Zr substituting for Cu at the Al-terminated θ-CuAl2(001)/bilayer graphene coincidence interface, one solute atom per 1.08 nm², matched at 3:20 surface cells, rotated by 15°, graphene strained by 3.5% and -0.4%
functional: r2SCAN+rVV10
remark: not checked against measurements; an idealized interface, with no sites tried inside the graphene; a lower, rearranged form isn't counted
free-surface segregation energy from a substitutional site in bulk CuAl2 (negative if bound) (solute on the CuAl2 fracture surface): -1.41 eV